DFT results

crystal & space group & case & theory & remark & result \\
\hline
bond-breaking attack by aqueous HF, with H3O⁺ present, on the Ga–O bond of the Ga-silicate model cluster Ga(OH)2(H2O)–OSi(OH)3 & - & 3 further explicit waters, etchant at 1 mol/L, its parts already together, a path on which the metal first binds the new group & PBE0-D3(BJ)/SMD//B3LYP-D4 & this method missed its lab check; the metal has fewer neighbors than in many solids, so may react far more easily than its film; the metal may hold too few waters; ωB97M-V's barriers on metals are below measured ones; forms with a further bridge, which can be much lower, were left out & Gibbs energy barrier at 25 °C (largest rise from the reactants or any minimum reached first) 36.3 kJ/mol; log10 of the Eyring rate per bond in s⁻¹ (25 °C, 1 mol/L of preassociated etchant) 6.4 \\
Pb-substituted Rh(111) with 25% Pb in the first atomic layer & - & - & RPBE & the added element's arrangement is assumed & work function 4.1 eV \\
gas-phase reaction W(CO)5(PMe3) → W(CO)5 + PMe3 & - & - & PBE0-D3(BJ) & this method missed its lab check & bond dissociation enthalpy at 298 K 228.7 kJ/mol; reaction entropy at 298 K and 1 bar 160 J/(mol K) \\
gaseous Ge(GeH3)Cl3⁺ & - & doublet, cation of: trichloro(germyl)germane & ωB97X-D3(BJ) & - & Hirshfeld charge on the central Ge atom 0.44 e; Hirshfeld charge on the germyl ligand 0.49 e; Hirshfeld charge on each Cl atom 0.03 e; Hirshfeld spin population on the central Ge atom 0.25; Hirshfeld spin population on the germyl ligand 0.41; Hirshfeld spin population on each Cl atom 0.11 \\
an isolated pair of neutral N and Cu atoms & - & lowest electronic state found, relative to the separate atoms & scalar-relativistic Hartree-Fock & not checked against measurements & interaction energy (0.125 Å apart) 9782.6 eV; interaction energy (0.15 Å apart) 7066.5 eV; interaction energy (0.2 Å apart) 3998.6 eV; interaction energy (0.25 Å apart) 2470.1 eV; interaction energy (0.3 Å apart) 1640.8 eV; interaction energy (0.35 Å apart) 1146.9 eV \\
a-Si3N4 surface at coverages of 4.3 nm⁻² for NH2 and 4.3 nm⁻² for NH & - & O atom (bonded to Ru, and to N of the surface) of intact adsorbed RuO4, coverage 0.86 per nm² & r2SCAN on r2SCAN+rVV10 geometries & one small patch, and a learned potential made the glass; the surface is metastable, as it has a lower form; a bond of the surface opens & Bader charge of O (ground state) -0.58 e \\
gaseous Hf(MeCp)Me⁻ & - & anion of: methyl(methylcyclopentadienyl)hafnium & ωB97M-V//ωB97X-D3(BJ) & - & ground-state spin multiplicity 2 \\
Pt(111) (clean surface) & - & reaction HfCl4 → HfCl3* + Cl* at a full inhibitor layer of (dimethylamino)trimethylsilane (bound by SiMe3(NMe2) → SiC5H14N* + ½ H2; 1.8 per nm²), less one molecule per cell,, 1.67 nm² cell & r2SCAN+rVV10 & not checked against measurements; an unconfirmed saddle & transition-state energy (relative to the separated reactants) -2.10 eV; activation barrier (from the adsorbed state) 0.48 eV; shift of the transition-state energy by the inhibitor (inhibited less uninhibited surface, each at its best site) -0.42 eV \\
the gas-phase reaction VBr4 + NH3 → VBr3(NH2) + HBr & - & - & transition-state theory on PBE0-D3(BJ)//ωB97M-V & not checked against measurements; the barrier from the reactants' complex may be much higher & log10 of the rate per molecule in s⁻¹ under 100 Pa of the co-reactant (200 °C) -3.4; log10 of the rate per molecule in s⁻¹ under 100 Pa of the co-reactant (300 °C) -2.3; log10 of the rate per molecule in s⁻¹ under 100 Pa of the co-reactant (400 °C) -1.5 \\
an O vacancy with added NH near the interface of Si4O5N2 on Si(001) & - & 0.3 Å into the amorphous Si4O5N2 from interface 1 & HISS & one site in one model; not checked against measurements & passivation reaction energy (negative if exothermic) exchanging atoms with N2 molecules and H2 molecules (Fermi level at mid-gap of Si) -2.47 eV; passivation reaction energy (negative if exothermic) from NH3, releasing H2 (Fermi level at mid-gap of Si) -1.25 eV \\
the reaction CH3* → CH2* + H* on Si-terminated MnP-type RhSi(011) (axes b < a < c) & - & - & optB88-vdW//rev-vdW-DF2 & the same calculation in rev-vdW-DF2 missed its lab check & activation barrier from the adsorbed reactant 1.34 eV \\
γ-indium monoselenide & - & Na_i center & hybrid DFT (HSE06) & a lower state may be missing; this method missed its lab check & highest stable charge 1 e; lowest stable charge 0.00 e \\
B2GaRh5Sc2 & P4/mbm, #127 & r2SCAN structure & PBEsol + Boltzmann transport with a constant mean free path & not checked against measurements & transverse orbital magnetoresistance Δρ/ρ (averaged over three axes, with field times mean free path at 100 T nm) 3.0 %; transverse orbital magnetoresistance Δρ/ρ (averaged over three axes, with field times mean free path at 1000 T nm) 70 %; longitudinal orbital magnetoresistance Δρ/ρ (averaged over three axes, with field times mean free path at 100 T nm) 1.6 %; longitudinal orbital magnetoresistance Δρ/ρ (averaged over three axes, with field times mean free path at 1000 T nm) 34 % \\
a-InGaZnO4 (cooling rate 270 K/ps) & - & O atom (bonded to 1 In, 1 Ga and 2 Zn; 3.09 Å from the defect) at an O vacancy (charge +2; the missing O was bonded to 2 In and 1 Zn; nearest metals Zn at 2.0 Å, In at 2.5 Å, In at 2.6 Å, Zn at 2.8 Å and Zn at 3.0 Å) & HSE06 on r2SCAN geometries & such values missed their lab check; a learned potential made the glass; includes a lasting rearrangement of the glass & quadrupole coupling C_Q of ¹⁷O 2.31 MHz \\
gas-phase reaction RuCpMe(CO)2 → RuCp(CO)2 + Me & - & - & a collision-limit estimate on ωB97M-V//PBE0-D3(BJ) & not checked against measurements & log10 of an upper bound on the high-pressure rate constant in s⁻¹ (200 °C) -6.9; log10 of an upper bound on the high-pressure rate constant in s⁻¹ (300 °C) -2.4; log10 of an upper bound on the high-pressure rate constant in s⁻¹ (400 °C) 0.7 \\
a-SiO2 with an OH site density of 4.1 sites/nm² & - & inhibitor layer of trimethoxy(phenyl)silane (bound by SiPh(OMe)3 + H* → SiC8H11O2* + CH4O), 1.45 nm² cell, 0.7 molecules per nm² & r2SCAN+rVV10 & one patch of a glass that a learned potential made; the slab has a lower form; this layer may not form & highest occupied level of the slab (relative to vacuum) -6.70 eV; lowest unoccupied level of the slab (relative to vacuum) -1.63 eV \\
Si(001)-(2×1), bare except at the reaction site & - & reaction SH* → S* + H* (decomposition of an adsorbed fragment; the group's H moves to a surface Si atom that is two bonds from its site, and its S atom bonds to a surface Si atom that is two bonds from its site) at the two atoms of one dimer (Si-SH and Si-H), 2.36 nm² cell & RPBE//r2SCAN+rVV10 & r2SCAN+rVV10 missed its lab check on barriers; a spin crossing wasn't calculated & activation barrier (from the start of the path) 0.70 eV \\
Cl at the asymmetric 82° grain boundary (-1 3 -2)/(-1 0 1) in C54 TiSi2 & - & lowest arrangement found, 4.97 solute atoms per nm², with a the shortest axis and c the longest & DFT-PBEsol & not checked against measurements; the solute changed the boundary's structure; a lower structure may exist & segregation energy from its most stable site in bulk TiSi2 (negative if bound) (mean per solute atom) -3.48 eV \\
amorphous indium zinc oxide (In:Zn = 1:1 in atomic ratio) with interstitial hydrogen & - & 162-atom sample no. 2 & HSE06 + transition-state theory with r2SCAN prefactors & a learned potential made the glass; the activation energy is too high, to judge by measurements & log10 of the defect's diffusivity in cm²/s (charge +1, at 100 °C) -17.1; log10 of the defect's diffusivity in cm²/s (charge +1, at 200 °C) -13.9; log10 of the defect's diffusivity in cm²/s (charge +1, at 300 °C) -11.9; log10 of the defect's diffusivity in cm²/s (charge +1, at 400 °C) -10.5 \\
AlHCl2 adsorbed on Al/Sc-terminated Al3Sc(111) & - & - & detailed balance with unit sticking on rev-vdW-DF2 & this method missed its lab check on binding energies & log10 of the desorption rate constant in s⁻¹ (200 °C) -0.8; log10 of the desorption rate constant in s⁻¹ (300 °C) 2.2; log10 of the desorption rate constant in s⁻¹ (400 °C) 4.2 \\
freestanding (111)-oriented Hf0.5Zr0.5O2 thin film 5 cation layers thick, cut from the ferroelectric orthorhombic Pca2_1 phase & - & polar axis c, Hf and Zr in alternate planes, with 1 × (Cl⁻ added on the positive face and H⁺ added on the negative face) per 45 Å² cell & PBEsol on r2SCAN+rVV10 geometries & not checked against measurements & surface energy (mean of both faces, relative to the crystal and free HCl at 0 K) 0.9 J/m²; energy relative to the bulk monoclinic (P21/c) phase and free HCl at 0 K 313.3 meV per cation; energy of the crystal that it was cut from relative to the bulk monoclinic (P21/c) phase 55.2 meV per cation; energy change from the bare film (per pair of charges put on the faces, taking up HCl, negative if favorable) -2.488 eV \\
amorphous Al2O3 with 7.2 OH per nm² & - & reaction O-H* + SiMe3(NMe2) → O-SiMe3* + HNMe2 (first ligand exchange), 1.11 nm² cell & rev-vdW-DF2//r2SCAN+rVV10 & not checked against measurements; one patch of a glass that a learned potential made & adsorption energy before reaction (negative if bound) -1.01 eV; reaction energy (from the separated reactants to the separated products) -0.95 eV; reaction energy (from the separated reactants to the separated products, at the best site found) -1.00 eV; reaction energy (from the separated reactants to the adsorbed products, before desorption) -1.58 eV; desorption energy of the gaseous product 0.63 eV \\
an isolated pair of neutral Ga and Mo atoms & - & lowest electronic state found, relative to the separate atoms & scalar-relativistic r2SCAN & not checked against measurements & interaction energy (1.3 Å apart) 38.89 eV; interaction energy (1.4 Å apart) 24.99 eV; interaction energy (1.5 Å apart) 15.91 eV; interaction energy (1.6 Å apart) 9.982 eV; interaction energy (1.8 Å apart) 3.640 eV; interaction energy (2 Å apart) 0.690 eV \\
B3C2Y2 & Cmmm, #65 & r2SCAN structure, axes a < c < b & r2SCAN+SOC & - & mean Fermi velocity 6.26 ×10⁵ m/s \\
germanium telluride & R3m, #160 & polar rhombohedral structure, in tension along [10-10], other stresses relaxed & DFT-PBEsol & not checked against measurements; the functionals may not fail in the same way & engineering tensile strain at the peak stress 1.0 % \\
(21-31) twin boundary in rhenium with the hexagonal close-packed structure & - & - & DFT (r2SCAN) & not checked against measurements & work of separation to the crystal's plain, relaxed faces 5.43 J/m²; work of cleaving the perfect crystal on the boundary's planes 7.10 J/m² \\
anatase TiO2(101) with 7.8 HF per nm² adsorbed on the clean surface & - & removal of one surface atom as TiF4(g), 1.16 nm² cell & rev-vdW-DF2//r2SCAN+rVV10 & not checked against measurements; a rebuilt layer, which a real surface needn't reach; an upper bound & removal energy (at the easiest site found, with any ligands taken from the surface) 3.05 eV \\
gas-phase DEA reaction Zn(GeH3)Cl + e⁻ → Zn(GeH3) + Cl⁻ & - & - & B2GP-PLYP-D3(BJ)//ωB97X-D3(BJ) & not checked against measurements & thermochemical threshold energy at 0 K 0.97 eV \\
amorphous 1:1:2 indium-gallium-zinc oxide & - & Ga atom (bonded to 4 O; 3.32 Å from the defect) at an O vacancy holding one H (charge +1; as H on metal; the missing O was bonded to 1 In, 1 Ga and 2 Zn; nearest metals Zn at 1.6 Å, In at 2.0 Å, Ga at 2.5 Å, Zn at 3.1 Å and Zn at 3.3 Å) & HSE06 on r2SCAN geometries & such values missed their lab check; a learned potential made the glass; includes a lasting rearrangement of the glass & quadrupole coupling C_Q of ⁷¹Ga 12.2 MHz \\
aqueous oxidation of the Si-H bond of Si(OSiH3)3-H (a cluster model of silicon's native oxide) by H2O2 with F⁻ & - & 3 further explicit waters, etchant at 1 mol/L, its parts already together, multistep oxidation & ωB97M-V/C-PCM//B3LYP-D4 & this method missed its lab check; probably too high, as this functional overestimates saddles with a long O-O bond & Gibbs energy barrier at 25 °C (largest rise from the reactants or any minimum reached first) 111.2 kJ/mol; log10 of the Eyring rate per bond in s⁻¹ (25 °C, 1 mol/L of preassociated etchant) -6.7 \\
loss of one O atom from adsorbed OSiO to the surface, forming SiO* and O*, on Al-terminated Al3Ti(110) & - & - & rev-vdW-DF2 & this method missed its lab check; the surface itself rearranges & activation barrier from the adsorbed reactant 0.37 eV \\
single gas-phase pair of neutral Ar and Pt atoms & - & lowest electronic state found, head-on collision, by centre-of-mass energy & scalar-relativistic MP2 & not checked against measurements & distance of closest approach (at 300 eV) 0.846 Å; distance of closest approach (at 1000 eV) 0.614 Å; distance of closest approach (at 3000 eV) 0.4326 Å \\